compound; space group; method; plasma frequency [eV]; rms Fermi velocity [×10⁵ m/s]; resistivity times mean free path [×10⁻¹⁶ Ω m²]; lowest plasma frequency [eV]; highest plasma frequency [eV]; resistivity times mean free path along best axis [×10⁻¹⁶ Ω m²]
SrFeGe; P4/nmm; r2SCAN; 0.51; 2.28; 503; 0.23; 0.60; 375
CeNi5Sn; P63/mmc; r2SCAN; 1.60; 1.40; 28.6; 1.54; 1.71; 26.2
tetragonal CaPt2O4; P42/mmc; r2SCAN; 2.96; 2.57; 18.8; 2.38; 3.22; 18.1
tetragonal Y2RuIr3Si4; P-4m2; r2SCAN; 4.20; 5.15; 15.4; 2.12; 4.92; 11.3
orthorhombic Mg8Pd2Sn3; Cmmm; r2SCAN; 4.01; 6.84; 22.4; 2.67; 4.64; 16.2
Ba3BiO6; P21/c; r2SCAN; 0.72; 1.02; 105; 0.60; 0.82; 92.9
orthorhombic ScMn6Fe6; Immm; r2SCAN; 1.65; 1.48; 29.5; 1.30; 1.85; 23.9
rhombohedral Ni3Te2; R32; r2SCAN; 3.58; 4.67; 18.6; 3.54; 3.59; 18.4
trigonal Ta2Rh3Zn; P-3m1; r2SCAN; 2.61; 2.59; 20.2; 2.59; 2.62; 19.7
tetragonal LaPd4Ga8; I4/mmm; r2SCAN; 4.46; 6.61; 17.3; 3.73; 4.78; 15.3
tetragonal ScPt2Au; P4/mmm; r2SCAN; 2.55; 7.30; 61.3; 2.51; 2.61; 58.2
Y5Pt2Sb; I4/mcm; r2SCAN; 1.88; 2.25; 34.1; 1.81; 2.01; 31.9